Within hybrid DFT (HSE06), neodymium-doped HfO2 in the polar Pca2_1 phase, Nd on 18.8% of cation sites with compensating V_O on 4.69% of O sites (stress-free, one quasi-random Hf26Nd6O61 cell) (remark: not checked against measurements; the polar phase is strongly distorted) is found to have a Hill bulk modulus of 198 GPa and a Hill shear modulus of 91 GPa.
Within ωB97X-D3(BJ), gaseous SiF2(NiPr2)⁺ (singlet, cation of: (diisopropylamido)difluorosilicon) is found to have a zero-point energy of 5.511 eV.
the intermediate in the aqueous cleavage of the Si-F bond of Si(SiH3)3-F (a cluster model of silicon after a halogen's etch) by HO2⁻ (keeping its O-O bond) (3 further explicit waters, etchant at 1 mol/L, associative path; at this point: adduct) was studied in ωB97M-V/SMD//B3LYP-D4, where its Si-F Wiberg bond order (bond to the leaving group) equals 0.37, its intrinsic atomic orbital charge on the central Si equals 0.62 e, its intrinsic atomic orbital charge on the leaving F equals -0.69 e and its Si-O Wiberg bond order (new bond) equals 0.47.
An In atom (bonded to 6 O; 3.54 Å from the defect) at an O vacancy (charge 0; the missing O was bonded to 1 In and 2 Ga; nearest metals Ga at 2.0 Å, In at 2.0 Å, Ga at 2.7 Å, Ga at 3.2 Å and In at 3.5 Å) in amorphous In-Ga oxide (In:Ga = 3:1) was studied in DFT (r2SCAN) (remark: such values missed their lab check, which had only other elements; a learned potential made the glass), where its quadrupole coupling C_Q of ¹¹⁵In equals 188 MHz and its field-gradient asymmetry η equals 0.59.
Co_{i} in diamond cubic Si (net spin 2 μB at charge +1 and 1 μB at charge 0) was studied in DD-r²SCAN (remark: the spin is unsure), where its mass-weighted displacement ΔQ between the charge states (+1/0) equals 1.90 amu^½ Å and its largest displacement of an atom between the charge states (+1/0) equals 0.21 Å.
Within HISS, S_{Si} in 4H-SiC [P6_3mc] (on the quasi-cubic site of Si, net spin 0 μB at charge 0 and 1 μB at charge -1, in a metastable form at charge 0) is found to have a mass-weighted displacement ΔQ between the charge states (0/-1) of 0.87 amu^½ Å and a largest displacement of an atom between the charge states (0/-1) of 0.12 Å.
an isolated pair of neutral S and Sr atoms (lowest electronic state found, head-on collision, by centre-of-mass energy) was studied in scalar-relativistic ωB97M-V (remark: not checked against measurements), where its distance of closest approach (at 1000 eV) equals 0.530 Å and its distance of closest approach (at 3000 eV) equals 0.3538 Å.
the reaction CoCp(CO)2* → Co(cyclo[CCHCHCHCH])(CO)2* + H* on Si-terminated CoSi2(111) precovered with 16.1 Si per nm² (1.49 nm² cell) was studied in harmonic transition-state theory on optB88-vdW//rev-vdW-DF2 (remark: the same calculation in rev-vdW-DF2 missed its lab check on clean surfaces' barriers; the barrier may be too high, as the path starts above the reactants' lowest state; the barrier may be too low, as DFT didn't follow the whole path; may be too fast, as any rise to the separated fragments isn't counted), where its log10 of the forward rate constant in s⁻¹ (200 °C) equals 5.6, its log10 of the forward rate constant in s⁻¹ (300 °C) equals 7.0, its log10 of the forward rate constant in s⁻¹ (400 °C) equals 8.0 and its log10 of the reaction probability per collision from the gas (300 °C) equals -3.0.
The reaction O-H* + GaMe3 → O-GaMe2* + CH4 (GaMe3 = trimethylgallium) at a full inhibitor layer of aniline (bound by aniline + OH* → C6H6N* + H2O; 4.5 per nm²), less one molecule per cell, on amorphous Al2O3 with 7.2×10¹⁴ OH/cm² (1.11 nm² cell) was studied in r²SCAN+rVV10 (remark: one patch of a glass that a learned potential made; the slab has a lower form), where its Bader charge of the reacting O atom at the transition state equals -1.57 e, its Bader charge of the reacting H atom at the transition state equals 0.43 e, its Bader charge of the reacting Ga atom at the transition state equals 1.41 e and its Bader charge of the reacting C atom at the transition state equals -0.48 e.
Within scalar-relativistic MP2, an isolated pair of neutral Fe and Tl atoms (lowest electronic state found, relative to the separate atoms) (remark: not checked against measurements; lacks spin-orbit coupling, which matters here; less sure, as one determinant describes the pair poorly) is found to have an interaction energy (1.4 Å apart) of 35.29 eV, an interaction energy (1.5 Å apart) of 23.53 eV, an interaction energy (1.6 Å apart) of 15.33 eV and an interaction energy (1.8 Å apart) of 5.960 eV.
The reaction H2O(g) → O(surface) + H2(g) on Si0.5Ge0.5(100)-(2×1), with one Cl on each dimer atom, after adsorbing 3.3 O per nm² (1.23 nm² cell) was studied in HSE06//r²SCAN+rVV10 (remark: r2SCAN+rVV10 missed its lab check on metals; a rebuilt layer, which a real surface needn't reach; one random arrangement of the alloy), where its mean reaction energy (from zero up to this coverage) equals -1.00 eV.
the gas-phase reaction GaH2(OMe) → GaH2 + OMe was studied in CCSD(T)//PBE0-D3(BJ) (remark: not checked against measurements), where its bond dissociation enthalpy at 298 K equals 402.8 kJ/mol.
MoOCl2* → MoCl2* + O* on Mo(111) was studied in harmonic transition-state theory on rev-vdW-DF2 (remark: this method missed its lab check on barriers), where its log10 of the forward rate constant in s⁻¹ (200 °C) equals 6.3, its log10 of the forward rate constant in s⁻¹ (300 °C) equals 7.6, its log10 of the forward rate constant in s⁻¹ (400 °C) equals 8.4 and its log10 of the backward rate constant in s⁻¹ (300 °C, per site at unit coverages) equals 7.3.
Within DLPNO-CCSD(T)/CBS//B3LYP-D4 plus ωB97M-V/SMD solvation, the Si(NH2)(NHSiH3)3 + H2O2 reaction yielding NH3 + Si(OOH)(NHSiH3)3 in water (undissociated molecules at 1 mol/L in pure water, no explicit solvent) (remark: checked against only a few measurements) is found to have a Gibbs energy of reaction at 25 °C of -34.2 kJ/mol.
the reaction Al(N(CH3)2)2(CH3)* → Al(N(CH3)2)(CH3)* + N(CH3)2* on Al-terminated Al3Ti(110) was studied in rev-vdW-DF2, where its Al-N distance in the transition state (breaking bond) equals 2.81 Å, its magnitude of the transition state's imaginary frequency (rigid slab) equals 168 cm-1, its net Bader charge on the adsorbate in the transition state equals -1.22 e and its zero-point correction to the forward barrier equals -0.04 eV.
Within DD-r²SCAN, Mo_{i} in baddeleyite-type HfO2 (net spin 1 μB at charge +1 and 0 μB at charge 0) (remark: the spin is unsure; such barriers missed their lab check, and real ones can be far lower) is found to have a classical capture barrier from the configuration-coordinate curves (electron capture at charge +1) of 0.20 eV and a Marcus capture barrier (electron capture at charge +1) of 0.16 eV.
Within transition-state theory on r²SCAN+rVV10, the reaction MoO2Cl2 → MoO2Cl* + Cl* at a full inhibitor layer of acetylacetone (enol) (bound by Hacac → C5H7O2* + ½ H2; 2.5 per nm²) on clean Ru(0001) (1.57 nm² cell, gas at 10 Pa) (remark: not checked against measurements; from a constrained structure, not a true saddle; the top may be a constrained point on the way into the layer; with estimated vibrations) is found to have a log10 of the prefactor of the reaction from the adsorbed state in s⁻¹ (400 °C) of 13.2 and a log10 of the rate constant of the reaction from the adsorbed state in s⁻¹ (400 °C) of 8.0.
Within r²SCAN ΔSCF on r²SCAN+rVV10 geometries, a C atom (bonded to O and 2 C) of intact adsorbed hexafluoroacetylacetone (enol) on pristine TiN(100) (coverage 0.86 per nm²) (remark: its lab check passed, but had no case like this; at best metastable, as a reacted form is lower) is found to have a core-level C 1s binding energy (from the Fermi level, calibrated to one measured line) of 286.35 eV.
The band of the wag of NH2 bonded to Al (mixed with the rock of NH2 bonded to Al; motion of the slab's own bonds; the highest in wavenumber of 3 such; one mode per cell) on AlN(0001) with NH2 and NH3 coadsorbed in a 3:1 ratio and occupying all top-layer Al sites (1.0 nm² cell) was studied in DFT (PBEsol) (remark: the slab has an unscreened polarization field), where its harmonic wavenumber equals 745 cm-1.
interstitial H in amorphous In-Ga-O with an In/Ga atomic ratio of 1/5 (180-atom sample no. 1, Fermi level at the conduction band minimum, against ½H2) was studied in HISS (remark: a learned potential made the glass; not checked against measurements; includes a lasting rearrangement of the glass), where its formation energy at the most stable site (charge -1, as a hydroxyl beside two trapped electrons) equals 0.28 eV.
Within transition-state theory on optB88-vdW//r²SCAN+rVV10, the reaction N-H* + HfCp2Cl2 → N-Hf(C5H5)2Cl* + HCl (HfCp2Cl2 = dichlorobis(cyclopentadienyl)hafnium) on a-Si3N4 with 4.3 NH2/nm² and 4.3 NH/nm² (1.16 nm² cell, gas at 10 Pa) (remark: r2SCAN+rVV10 missed its lab check on sticking probabilities; its edge-sharing tetrahedra may be unusually reactive; one patch of a glass that a learned potential made; the adsorbed and transition states count from slightly different forms of the surface; the slab has a lower form) is found to have a Arrhenius activation energy of the reaction from the adsorbed state (250 °C) of 0.87 eV and a log10 of the rate constant of the reaction from the adsorbed state in s⁻¹ (250 °C) of 3.1.
wurtzite AlN with Sc on 41.7% of the cation sites (stress-free, one quasi-random Al28Sc20N48 cell) was studied in r²SCAN+rVV10 (remark: this method missed its lab check), where its optical permittivity perpendicular to c equals 5.14 and its optical permittivity along c equals 5.41.
gaseous MoCp(allyl)⁺ (quartet, cation of: (allyl)(cyclopentadienyl)molybdenum) was studied in ωB97M-V//ωB97X-D3(BJ) (remark: a ground state's spin is unsure), where its electronic energy of the doublet relative to the quartet equals 0.04 eV.
Within HSE06 ΔSCF on r²SCAN geometries, a Zn atom (with a share of the trapped electrons; neighbours O at 1.96, 2.09 and 2.34 Å; nearest metal Zn at 2.49 Å; 2.47 Å from the defect) at interstitial H (charge -1; as a hydroxyl; nearest metals Ga at 2.4 Å, Zn at 2.5 Å, Zn at 2.5 Å, Zn at 2.9 Å and Ga at 3.1 Å) in amorphous InGaZnO4 with a low mass density of 5.53 g cm⁻³ (remark: not checked against measurements; a learned potential made the glass; it may ionize in a larger cell; metals trap two of the electrons, and in HSE06 such forms are almost never as stable as charge +1; includes a lasting rearrangement of the glass; without the cell's charged background, about 0.2 eV higher per unit of positive charge) is found to have a core-level Zn 2p binding-energy shift (relative to its element's mean in the defect-free film) of -0.30 eV.